DFT results

La<sub>4</sub>NTeSe<sub>2</sub> (space group #63) by r²SCAN+rVV10 → electric field gradient V<sub>zz</sub> at N 0.73 ×10²¹ V/m², asymmetry parameter η of the N EFG tensor 0.19, N quadrupolar coupling constant C<sub>Q</sub> (absolute value) 0.360 MHz, highest NQR transition frequency for N 0.287 MHz, electric field gradient V<sub>zz</sub> at Te 17.7 ×10²¹ V/m², asymmetry parameter η of the Te EFG tensor 0.15
intermetallic Mg<sub>3</sub>Rh<sub>2</sub>ZnIn<sub>3</sub> (space group #189) by r²SCAN → electric field gradient V<sub>zz</sub> at Mg 1.18 ×10²¹ V/m², asymmetry parameter η of the Mg EFG tensor 0.83, Mg quadrupolar coupling constant C<sub>Q</sub> (absolute value) 5.68 MHz, highest NQR transition frequency for Mg 1.54 MHz, electric field gradient V<sub>zz</sub> at Rh 0.71 ×10²¹ V/m², asymmetry parameter η of the Rh EFG tensor 0.00
intermetallic YScRuRh (space group #99) by r²SCAN → electric field gradient V<sub>zz</sub> at Ru 2.41 ×10²¹ V/m², asymmetry parameter η of the Ru EFG tensor 0.00, Ru quadrupolar coupling constant C<sub>Q</sub> (absolute value) 26.8 MHz, highest NQR transition frequency for Ru 8.03 MHz, electric field gradient V<sub>zz</sub> at Rh -1.52 ×10²¹ V/m², asymmetry parameter η of the Rh EFG tensor 0.00
intermetallic MgRhGa (space group #107) by r²SCAN → electric field gradient V<sub>zz</sub> at Ga -0.76 ×10²¹ V/m², asymmetry parameter η of the Ga EFG tensor 0.00, Ga quadrupolar coupling constant C<sub>Q</sub> (absolute value) 3.14 MHz, highest NQR transition frequency for Ga 1.57 MHz
AgIrTe<sub>4</sub> (silver iridium telluride) (space group #10) by r²SCAN+rVV10 → electric field gradient V<sub>zz</sub> at Ag 10.1 ×10²¹ V/m², asymmetry parameter η of the Ag EFG tensor 0.20
Ba<sub>8</sub>SrSb<sub>6</sub> (barium strontium antimonide) (space group #148) by r²SCAN+rVV10 → electric field gradient V<sub>zz</sub> at Sr 3.45 ×10²¹ V/m², asymmetry parameter η of the Sr EFG tensor 0.00, Sr quadrupolar coupling constant C<sub>Q</sub> (absolute value) 25.5 MHz, highest NQR transition frequency for Sr 4.25 MHz, electric field gradient V<sub>zz</sub> at Sb 2.80 ×10²¹ V/m², asymmetry parameter η of the Sb EFG tensor 0.23
YMnCoB<sub>2</sub> (yttrium manganese cobalt boride) (space group #119) by r²SCAN → electric field gradient V<sub>zz</sub> at Y -7.70 ×10²¹ V/m², asymmetry parameter η of the Y EFG tensor 0.00, electric field gradient V<sub>zz</sub> at Mn 3.28 ×10²¹ V/m², asymmetry parameter η of the Mn EFG tensor 0.00, Mn quadrupolar coupling constant C<sub>Q</sub> (absolute value) 26.2 MHz, highest NQR transition frequency for Mn 7.86 MHz
Y3MgN (space group R-3c) by r²SCAN → electric field gradient V<sub>zz</sub> at N 0.06 ×10²¹ V/m², asymmetry parameter η of the N EFG tensor 0.00, N quadrupolar coupling constant C<sub>Q</sub> (absolute value) 0.027 MHz, highest NQR transition frequency for N 0.020 MHz
Rb<sub>3</sub>Y<sub>3</sub>TiSe<sub>8</sub> (rubidium yttrium titanium selenide) (space group #166) by r²SCAN+rVV10 → electric field gradient V<sub>zz</sub> at Ti -0.09 ×10²¹ V/m², asymmetry parameter η of the Ti EFG tensor 0.00, Ti quadrupolar coupling constant C<sub>Q</sub> (absolute value) 0.540 MHz, highest NQR transition frequency for Ti 0.116 MHz
Sr<sub>2</sub>SnBiAs (strontium tin bismuth arsenide) (space group #11) by r²SCAN+rVV10 → electric field gradient V<sub>zz</sub> at Sn -12.7 ×10²¹ V/m², asymmetry parameter η of the Sn EFG tensor 0.24, electric field gradient V<sub>zz</sub> at Bi -78.2 ×10²¹ V/m², asymmetry parameter η of the Bi EFG tensor 0.17, Bi quadrupolar coupling constant C<sub>Q</sub> (absolute value) 797 MHz, highest NQR transition frequency for Bi 133 MHz
AuLaAsO (space group #129) by r²SCAN → electric field gradient V<sub>zz</sub> at La 10.9 ×10²¹ V/m², asymmetry parameter η of the La EFG tensor 0.00, La quadrupolar coupling constant C<sub>Q</sub> (absolute value) 54.0 MHz, highest NQR transition frequency for La 11.6 MHz, electric field gradient V<sub>zz</sub> at As -5.64 ×10²¹ V/m², asymmetry parameter η of the As EFG tensor 0.00
CaMg3Ag4 (space group P4/mmm) by r²SCAN → electric field gradient V<sub>zz</sub> at Ca -0.28 ×10²¹ V/m², asymmetry parameter η of the Ca EFG tensor 0.00, Ca quadrupolar coupling constant C<sub>Q</sub> (absolute value) 0.275 MHz, highest NQR transition frequency for Ca 0.059 MHz, electric field gradient V<sub>zz</sub> at Ag 1.69 ×10²¹ V/m², asymmetry parameter η of the Ag EFG tensor 0.55